We ran HSE06 ΔSCF on r2SCAN+rVV10 geometries on a surface Al atom (bonded to 3 O, and to Cl of the adsorbate; 0.2 Å above the adsorbate-free surface's top heavy atom; one of 2 alike) beside intact adsorbed SiH2Cl2 on clean α-Al2O3(0001) surface (adsorption density 0.73 nm⁻²) (remark: its lab check passed, but had no case like this; its calibration, in a metal, may not carry over; at best metastable, as a reacted form is lower) and found that its Al 2p3/2 BE (vs. E_vac of the adsorbate-free surface, one-point calibration to experiment) is 78.87 eV.